First-principles data

* La2CoO5 (P1, triclinic): r2SCAN+U nearest-neighbour Co–O distance 1.75 Å, nearest-neighbour La–O distance 2.37 Å
* C14H15NO (Pc, monoclinic): r2SCAN+rVV10 shifted to the HSE06 gap RI (long-wavelength limit) 1.78, high-frequency dielectric constant ε∞ 3.18, refractive index at 589 nm 1.83, optical anisotropy Δn in the long-wavelength limit 0.308, birefringence value (Δn) at λ = 589 nm 0.347, Abbe number Vd 23
* Li3DySe3 (R-3, rhombohedral): r²SCAN (remark: 4f levels left out) energy above hull (E_hull) 24 meV atom⁻¹, density 4.53 g cm⁻³
* CaLaIrPd (F-43m, cubic), recoil-free γ-ray resonance absorption by iridium-193: r²SCAN Ir isomer shift δ (vs. Ir metal) 2.36 mm/s, quadrupole splitting ΔEQ of Ir 0.00 mm/s
* Li3Ag3CuF8 (C2/m): r2SCAN+U avg. Bader vol. (Li) 2.9 Å3, avg. Bader vol. (Ag) 17.8 Å3, avg. Bader vol. (Cu) 8.4 Å3, avg. Bader vol. (F) 13.1 Å3
* Mg2SnNb2O8 (C2/c, monoclinic): r²SCAN density 4.93 g cm⁻³
* RbCeZnTe3 (Cmcm, orthorhombic): r2SCAN+rVV10 average Bader charge of Rb 0.80 e, average Bader charge of Ce 1.70 e, average Bader charge of Zn 0.52 e, average Bader charge of Te -1.01 e
* TiTa2Rh5 (Pbam, orthorhombic): r²SCAN absorption cross section per particle volume (C_abs/V) for a small sphere immersed in water, 400 to 700 nm 7.5 μm²/μm³, absorption cross section per particle volume (C_abs/V) for a small sphere immersed in water, 700 to 1350 nm 3.5 μm²/μm³
* Rh6Zn5Ga (Cmmm, orthorhombic): r²SCAN Ga 4p orbital occupancy per atom 2.4, occupied Ga 4p band center relative to the Fermi level -3.80 eV
* C2H3AgN4 (C2/c): r2SCAN+rVV10 Pugh's ductility index (B/G) 3.66, compressional wave velocity 3.96 km s⁻¹, shear wave velocity 1.77 km s⁻¹, average sound velocity 2.00 km s⁻¹, Debye temperature θD 276 K, amorphous limit of the lattice thermal conductivity 0.90 W/m-K
* Ba2ThS4 (Pbam, orthorhombic): r2SCAN+rVV10 Th NQCC (absolute value) 2037 MHz, max. NQR freq. (Th) 570 MHz
* CsReF6 (R-3, rhombohedral): r²SCAN Re NQCC (absolute value) 1509 MHz, max. NQR freq. (Re) 452 MHz, electric field gradient Vzz at F 11.6 ×10²¹ V/m², quadrupole asymmetry parameter for fluorine 0.09